1. gas-phase dissociative electron attachment e⁻ + MoMeF → MoF⁻ + CH3: ωB97M-V//ωB97X-D3(BJ) (remark: not checked against measurements; a ground state's spin is unsure) thermodynamic energy threshold E_thr at 0 K 1.56 eV
2. gas-phase dissociation SiH(NHtBu)2⁻ → SiH(NHtBu) + NHtBu⁻: ωB97M-V//ωB97X-D3(BJ) (remark: not checked against measurements) energy of dissociation at 0 K 2.73 eV
3. first intermediate in the aqueous cleavage of the Si-O bond of Si(OSiH3)2(CH3)-OSiH3 (a cluster model of a low-k organosilicate) by HF with acetic acid, 3 further explicit waters, etchant at 1 mol/L, its parts already together, associative path; at this point: adduct: ωB97M-V/SMD//B3LYP-D4 WBI(Si–O_leaving) 0.53, IAO charge on the central Si atom 1.78 e, IAO charge q(O) of the leaving atom -1.01 e, WBI of the newly formed Si–F bond 0.37
4. cubic indium(III) oxide, complex formed by the O self-interstitial and a Si atom occupying an In lattice site, charge +2, spin 1/2, on the In site with 6 O at a mean 2.19 Å, about C1 symmetry, nucleus: Si with 6 O at 1.73 to 1.92 Å, part of the defect, 1.87 Å from the atom with the most spin: hybrid DFT (HSE06) (remark: the isotropic part lacks core polarization) isotropic hyperfine interaction with the ²⁹Si nucleus 13.2 MHz, anisotropic ²⁹Si hyperfine constant b (A∥ = a + 2b) -0.39 MHz
5. amorphous phase of In-Ga-Zn-O with 2:3:1 cation stoichiometry, O atom (bonded to 1 In, 1 Ga and 1 Zn; 3.35 Å from the defect) at an O vacancy holding two H (charge 0; as two H on metals; the missing O was bonded to 1 In and 2 Ga; nearest metals Ga at 1.8 Å, In at 2.1 Å, Ga at 2.5 Å, Zn at 3.3 Å and Ga at 3.4 Å): DFT (r2SCAN) (remark: such values missed their lab check; a learned potential made the glass) NQCC C_Q for ¹⁷O 5.28 MHz, quadrupolar asymmetry 0.29
6. gaseous ScH(vinyl)2, name: hydridodivinylscandium: ωB97M-V//ωB97X-D3(BJ) contribution of scandium 3d atomic orbitals to the molecular orbital holding the excess electron in the rearranged anion 64 %, contribution of scandium 4s atomic orbitals to the molecular orbital holding the excess electron in the rearranged anion 22 %, residual weight of the rearranged anion's excess-electron orbital after projection onto the occupied free-atom shells 14 %, ⟨r²⟩^(1/2) of the extra electron's orbital in the rearranged anion 1.8 Å
7. Al(N(CH3)2)2F/γ-TiAl(110) (Al-terminated): detailed balance with unit sticking on optB88-vdW//rev-vdW-DF2 (remark: the same calculation in rev-vdW-DF2 missed its lab check on binding energies) log10 of the desorption rate constant in s⁻¹ at 200 °C -10.7, log10 of the desorption rate constant in s⁻¹ at 300 °C -5.4, log10 of the desorption rate constant in s⁻¹ at 400 °C -1.7
8. OH-terminated amorphous InGaZnO4 (6.9 OH nm⁻²), Cl atom (bonded to Ti, and to In of the surface) of intact adsorbed TiCl4, surface concentration Γ = 0.86 nm⁻²: r²SCAN ΔSCF on r²SCAN+rVV10 geometries (remark: not checked against measurements; one small patch, and a learned potential made the glass; the surface is metastable, as it has a lower form; a bond of the surface opens) Cl 2p3/2 CLS vs. Ti-bonded Cl in gas-phase TiCl4 -2.10 eV, Cl 2p3/2 CLS in the initial-state approximation, relative to Cl bonded to Ti in isolated TiCl4 molecules -1.04 eV, final-state term of ΔBE(Cl 2p3/2) vs. gas-phase TiCl4 (reference Cl bonded to Ti) -1.06 eV
9. bare Ru(0001), reaction HfCp(NMe2)3 → C11H22HfN3* + H* (by C-H scission; HfCp(NMe2)3 = (cyclopentadienyl)tris(dimethylamido)hafnium) at a full inhibitor layer of 3-hexyne (bound by hexyne → C6H9* + ½ H2; 3.2 per nm²), less one molecule per cell,, 1.57 nm² cell, gas at 10 Pa: transition-state theory on r²SCAN+rVV10 (remark: not checked against measurements; with estimated vibrations) Arrhenius Ea of the reaction from the adsorbed state at 250 °C 0.80 eV, log10 of the prefactor of the reaction from the adsorbed state in s⁻¹ at 250 °C 8.4, base-10 logarithm of the unimolecular rate constant from the adsorbed state in s⁻¹ at 250 °C 0.7, log10 of the backward rate constant (s⁻¹) at 250 °C 8.0, lg of the reactive collision probability at the surface at 250 °C -12.1
10. orthorhombic NiSrGe2 [Cmcm, orthorhombic], r2SCAN cell and atomic positions, with b > a > c: r²SCAN + Boltzmann transport with a constant mean free path (remark: this method missed its lab check; so anisotropic that a polycrystal's value can lie far from the mean) effective carrier density derived from the magnitude of the averaged Hall coefficient at 295 K 6.78 ×10²² cm⁻³, Hall mobility μH at 295 K per nanometer of mean free path 0.668 cm² V⁻¹ s⁻¹
11. cubic nickel monoaluminide [Pm-3m, cubic], freestanding 2.23 nm thick membrane with (110) surface orientation, made, number of atomic layers N = 11: RPBE on rescaled r²SCAN geometries (remark: this method missed its lab check on elements' work functions) work function 4.63 eV
12. the gas-phase protolysis AlH(CH3)2 + HCl → Al(CH3)2Cl + H2: ωB97X-D3(BJ) r(Al–Cl) for the bond formed in the first product 2.11 Å, Al-Cl Mayer BO (bond formed, product 1) 1.14, charge on Al in the first product from Hirshfeld population analysis 0.58 e, length of the hydrogen–hydrogen bond formed in the second reaction product 0.76 Å, Mayer bond order of the newly formed hydrogen–hydrogen bond in the second product 1.00